Computed values

At the PBEsol level, neutral antisite iodine on the chlorine sublattice in Rb2ThCl2I4 [#12] (relative to the pure elements, supercell of 36 atoms) shows a ΔEf of 1.04 eV.

At the PET-OMat-S (machine-learned potential) level, a neutral sulfur vacancy (next to 3 Co and 1 Mg) in MgZnCo4S8 [#216] (relative to the pure elements, supercell of 28 atoms) shows a ΔEf of 2.18 eV.

According to HSE06, a neutral H interstitial in Li2PtF6 [P42/mnm] (36-atom cell, from the pure elements) (remark: doubtful: it includes the strain energy of another functional's geometry) has a ΔEf of 0.87 eV.

According to MACE-MPA-0 (machine-learned potential), a neutral Ni vacancy (next to 2 Mo and 10 Ni) in MoNi8 [I4/mmm] (27-atom cell, Mo-rich) has a ΔEf of 1.60 eV.

According to LDA, a neutral antimony vacancy (site 2 of 6) in InAl5Sb6 [#6] (relative to the pure elements, supercell of 24 atoms) (remark: doubtful: it includes the strain energy of another functional's geometry) has a ΔEf of 3.08 eV.

According to HSE06, neutral antisite antimony on the gallium sublattice in GaAl3Sb4 [#121] (relative to the pure elements, supercell of 32 atoms) (remark: doubtful: it includes the strain energy of another functional's geometry) has a ΔEf of 2.12 eV.

At the LDA level, neutral oxygen at an interstitial site in In2Ga5As6Sb [#160] (relative to the pure elements, supercell of 42 atoms) (remark: doubtful: it includes the strain energy of another functional's geometry) shows a ΔEf of -1.25 eV.

According to HSE06, a neutral Cs vacancy in CsKO2 [C2/c] (32-atom cell, from the pure elements) (remark: doubtful: it includes the strain energy of another functional's geometry) has a ΔEf of 2.32 eV.